[DFT-PBE] Sn₂GeSi₅ [P1]: energy relative to the composition-weighted average of Sn₃Si₅ and Ge₃Si₅ in their Cm forms = 22.80 meV/atom